First-principles data

Crystal	Space group	Case	Method	Remark	Result
PtAg	P-3m1	(10-11) surface, 9.3 Å film	HSE06	doubtful: it includes the strain energy of another functional's geometry	surface energy per unit area 1.41 J m⁻²
C3NTi3V	R3m, No. 160	-	PBEsol	-	c33 541.0 GPa; c44 225.9 GPa; Hill-averaged Poisson ratio 0.207; longitudinal wave velocity of the polycrystalline aggregate 10.31 km s⁻¹; speed of sound (shear waves, polycrystal) 6.263 km s⁻¹; θ_D from elastic constants 975.2 K
KNaHg2Br6	R-3	(11-20) surface, 10.7 Å film	r2SCAN	-	electron affinity 4.15 eV
HgS3Te2Zn4	R3m, No. 160	(11-20)-oriented surface, 8.1 Å thick	r2SCAN	-	mean nearest-neighbor separation 2.368 Å; film thickness t from the outermost nuclear positions 7.036 Å; minimum nearest-neighbour distance 2.249 Å